First-principles data

AgN2Te (P-1) was studied in optB88-vdW, where its calculated E_g equals 0.57 eV. Within optB88-vdW, WSeTe (C2/m) (-3% isotropic strain within the (100) plane) is found to have a calculated E_g of 0.00 eV. Within rev-vdW-DF2, ordered CdS0.4Se0.6 (R3m) is found to have a ΔE_f of -0.62 eV atom⁻¹. In4PAs2Sb (I-4) was studied in mTASK, where its effective mass of electrons equals 0.04 m₀. Within DFT (PBEsol), CaPdAgZn (R3m) is found to have a bulk modulus K of 55 GPa. Within DFT (PBEsol), MgRhSi (P-62m) is found to have a mean density of states in a window of roughly ±0.2 eV centred on E_F of 0.346 states/eV per atom. Fr3OBr (P63/mmc) was studied in DFT (PBEsol), where its effective mass of electrons equals 0.26 m₀. ordered ZnSe0.8Te0.2 (I-4m2) (+2% (100) biaxial strain, out-of-plane dimension fixed) was studied in DFT (PBEsol), where its elastic strain energy equals 8.068 meV/atom and its ⟨σ_∥⟩ (tension positive) equals 2.644 GPa. Within r2SCAN meta-GGA, yttrium pentaphosphide (P2_1/m) (+0.8% axial strain in the [010] direction) is found to have a volume of 20.5 Å3/atom. Ag9Cu (P4/mmm) was studied in PET-OMat-S (machine-learned potential), where its elastic constant C44 equals 37.67 GPa, its Poisson's ratio (Voigt–Reuss–Hill average) equals 0.386, its polycrystalline P-wave velocity equals 3.460 km/s, its transverse elastic wave velocity in the polycrystal equals 1.489 km/s and its Θ_D (elastic) equals 193.9 K. Ra2AuInO4 (P4/mmm) was studied in HSE06 hybrid DFT, where its calculated min. direct gap equals 2.958 eV. ZnThN2 (Pmmn) was studied in r2SCAN meta-GGA, where its reciprocal of the direction-averaged inverse hole effective mass equals 1.490 m₀.